Simulation summary

Task: estimate the HSE06 hybrid DFT result for Ga on As's site next to Si on As's site in zinc-blende GaAs (space group F-43m) (charge +1, spin 1, about Cs symmetry, nucleus: As with 4 Ga at 2.42 to 2.47 Å, 4.03 Å from the atom with the most spin, mean of 2 alike) (remark: the ground state is unsure).
Answer: Voronoi spin population of the atom 0.057 electrons, s-projected spin magnetization within the atom's PAW sphere 0.001 electrons, p contribution to the site's PAW-sphere spin magnetisation 0.032 electrons and d-orbital spin population in the atom's PAW sphere 0.001 electrons

Task: estimate the r²SCAN+rVV10 result for a lone aluminum adatom at an A step on Al(111) whose edge has tungsten in every second site (remark: this method missed its lab check on metal adatoms; the adatom is metastable, as it's lower once it enters or rearranges the surface; probably depends on the cell's size; the slab's magnetism may be an artefact; the added element's arrangement is assumed).
Answer: adsorption energy at the step foot, relative to the free atom (negative = bound) -4.206 eV

Task: estimate the ωB97X-D3(BJ) result for gaseous ScH(NEtMe)2 (name: bis(ethylmethylamido)hydridoscandium).
Answer: Sc partial atomic charge (Hirshfeld) 0.62 e, q_Hirshfeld(terminal H on central Sc) -0.26 e, least positive Hirshfeld charge on one ethylmethylamido ligand -0.19 e and most positive Hirshfeld charge on one ethylmethylamido ligand -0.17 e

Task: estimate the r²SCAN+rVV10//rev-vdW-DF2 result for the elementary step Si3H8(ads) + F(ads) → SiH3SiH2SiH2(ads) + HF(ads) on C54-TiSi2(131) (Si/Ti termination, axes a < b < c) (remark: the same calculation in rev-vdW-DF2 missed its lab check; only an estimate, as no saddle converged; further bonds break past the saddle).
Answer: activation barrier from reactants adsorbed at infinite separation 2.14 eV

Task: estimate the LAK on r²SCAN geometries result for an O atom (bonded to 2 In and 2 Zn; 2.53 Å from the defect) at an O vacancy holding one H (charge -1; as H on metal; the missing O was bonded to 3 In and 1 Zn; nearest metals In at 2.0 Å, In at 2.0 Å, Zn at 2.3 Å, In at 2.7 Å and Zn at 3.2 Å) in a-InGaZnO (In:Ga:Zn = 4:2:3) (remark: such values missed their lab check; a learned potential made the glass; it may ionize in a larger cell; metals trap two of the electrons, and in HSE06 such forms are almost never as stable as charge +1).
Answer: ¹⁷O quadrupolar coupling constant C_Q -3.51 MHz

Task: estimate the r²SCAN ΔSCF result for N(O)–Ta(Zr) in baddeleyite (zirconia) (charge 0, on the O site with 4 Zr at 2.15 to 2.27 Å, atom: Ta with 1 N at 1.98 Å and 6 O at 1.98 to 2.23 Å, part of the defect) (remark: such values missed their lab check, which had only other elements; the frozen core may make Ta's shifts 10 to 20% too large).
Answer: Ta 4f XPS chemical shift vs. Ta on the Zr site (q = +1) -0.82 eV, initial-state contribution to the Ta 4f core-level shift relative to substitutional Ta on the Zr site in charge state +1 -0.69 eV and Ta 4f XPS shift due to final-state effects (referenced to tantalum substituting for zirconium in the +1 charge state) -0.13 eV

Task: estimate the r²SCAN+rVV10 result for hexagonal Al0.75Sc0.25N (layered, basal planes fixed flat) with site occupancies of 2.08% Si (cation) and 2.08% C (anion) (zero stress, one Al35Sc12SiCN47 special quasirandom structure (SQS)) (remark: not checked against measurements).
Answer: lattice parameter a 3.388 Å and cell parameter c 4.265 Å

Task: estimate the r²SCAN+rVV10 result for single-layer SnS-type SiGeTe2 with upper Si/Te and lower Ge/Te atoms (uniform P reversal, clamped lattice) (remark: not checked against measurements; the gap closes away from the polar form, so it's sensitive to the k-mesh).
Answer: activation barrier for polarization switching 105.03 meV per 4-atom cell

Q: What does r²SCAN with a full core hole give for an O atom (neighbours Ga at 1.87 Å (which has 4 O), Ga at 1.88 Å (4 O), Ga at 1.97 Å (4 O)) in amorphous InGaO_x (In/Ga = 1/2) (quenched, defect-free, sample ID 8, 1 eV broadening applied, energy calibrant: measured ZnO peak) (remark: not checked against measurements; a learned potential made the glass)?
A: The σ_peak (O K-edge absorption, 1st of 2 peaks) is 1.69 Mb and the σ_abs at O K-edge peak 2 of 2 is 0.40 Mb.

Task: estimate the TASK on r²SCAN+rVV10 geometries result for a shorted capacitor of wurtzite Al0.67Sc0.33N (0001) between Mo(110) electrodes (8 cation planes thick, ordered alloy with zigzag chains of the rarer cation, bcc Mo strained to fit the film, single domain, with Si in place of all the outermost cations at its top interface, polarized away from the top interface) (remark: not checked against measurements; an interface reacted).
Answer: change in the top electron barrier on going from the stoichiometric to the off-stoichiometric interface -0.16 eV

Task: estimate the HSE06 hybrid DFT result for O interstitial near the amorphous HfO2/amorphous In2O3 interface (1.0 Å from interface 1 in the amorphous In2O3 layer, with 1 Hf and 2 In nearest neighbors at charge +2 versus 2 Hf and 2 In at charge -2) (remark: one site in one model; the defect moves or rebonds away from this site; its depth differs with its charge; this method missed its lab check).
Answer: A_iso(17O) of the atom with the highest spin population, q = -1 -29.8 MHz

Task: estimate the HSE06 hybrid DFT result for interstitial-type O defect near the interface of an orthorhombic Hf0.5Zr0.5O2(100) layer on non-crystalline SiO2 (5.6 Å into the orthorhombic Hf0.5Zr0.5O2 from interface 2, bonded to 2 Hf + 1 O at charge 0, bonded to 2 Hf + 1 Zr at charge -2) (remark: one site in one model; this method missed its lab check).
Answer: U_eff = E(q+1) + E(q−1) − 2E(q) at q = -1 -1.12 eV

Task: estimate the r2SCAN meta-GGA result for an O atom (bonded to 1 In and 2 Ga; 2.44 Å from the defect) at an O vacancy holding two H (charge 0; as two H on metals; the missing O was bonded to 1 In and 2 Ga; nearest metals In at 1.9 Å, Ga at 2.0 Å, Ga at 2.5 Å, Ga at 3.2 Å and Ga at 3.6 Å) in a-InGaZnO (In:Ga:Zn = 2:3:1) (remark: not checked against measurements; a learned potential made the glass; includes a lasting rearrangement of the glass; with the core hole its sign may differ).
Answer: O 1s XPS binding energy shift (initial-state approximation) referenced to the mean of all O sites in the defect-free film 0.27 eV and initial-state O 1s core-level binding energy shift relative to the same atom in the defect-free structure 0.30 eV

Task: estimate the RPBE//r²SCAN+rVV10 result for the reaction InCH3(g) + NH2* → NH(InH(CH3))* (insertion in a surface bond) at a surface Al atom on otherwise H-terminated AlN(0001) (θ(H) = 3/4, H adsorbed on a neighbouring Al atom, in-plane cell area 1.00 nm²) (remark: not checked against measurements; the surface rearranged as it relaxed).
Answer: E_ads before reaction (negative = bound) -1.68 eV and energy change on going from the separated reactants to the product -0.54 eV

Q: What does DD-PBE0 on r²SCAN geometries give for an Pd atom dissolved interstitially in amorphous HfO2 (charge state 0, ground-state site in each structural model, averaged over models) (remark: not checked against measurements; a learned potential made the glass; the glass settled further in some cells)?
A: The solution energy with a gas-phase Pd atom as reference is -1.58 eV.

Q: What does G0W0@ωB97X-D3(BJ)//ωB97X-D3(BJ) give for gaseous IrCp(CO) (name: carbonyl(cyclopentadienyl)iridium) (remark: not checked against measurements; a ground state's spin is unsure)?
A: The electron binding energy of occupied level 13, numbered downward from the highest with degenerate levels taken together is 14.1 eV, the electron binding energy of occupied level 14, numbered downward from the highest with degenerate levels taken together is 14.4 eV, the electron binding energy of occupied level 15, numbered downward from the highest with degenerate levels taken together is 14.6 eV, the electron binding energy of occupied level 16, numbered downward from the highest with degenerate levels taken together is 15.1 eV, the electron binding energy of occupied level 17, numbered downward from the highest with degenerate levels taken together is 15.9 eV and the electron binding energy of occupied level 18, numbered downward from the highest with degenerate levels taken together is 18.1 eV.